crystal & space group & system & theory & remark & unrelaxed work of separation (both surfaces combined) [J/m2] & ideal cleavage strength (rigid separation) [GPa] & displacement jump at peak traction [Å] & unrelaxed cleavage energy per broken bond [eV] \\
\hline
TiO2 & P42/mnm & cleavage on the (101) plane, rutile-type structure, cut between atomic planes 0.97 Å apart, with O outermost on both sides & DFT-r2SCAN & not checked against measurements & 3.94 & 33.7 & 0.41 & 1.55 \\